First-principles data

| crystal | symmetry | functional | remark | result |
|---|---|---|---|---|
| ordered PbS<sub>0.25</sub>Se<sub>0.5</sub>Te<sub>0.25</sub> | Cm, monoclinic | MACE-MPA-0 (machine-learned potential) | - | arithmetic mean of the Voigt and Reuss shear moduli 20.35 GPa; E<sub>VRH</sub> 52.14 GPa; Poisson's ratio (Hill) 0.281; speed of sound (longitudinal, polycrystalline) 2.940 km s⁻¹; polycrystalline transverse sound velocity 1.623 km s⁻¹; elastic Debye temperature θ<sub>D</sub> 171.8 K |
| Pt<sub>2</sub>InAs | Pmn2<sub>1</sub>, orthorhombic | PBEsol | doubtful: it includes the strain energy of another functional's geometry | formation energy -0.39 eV/atom |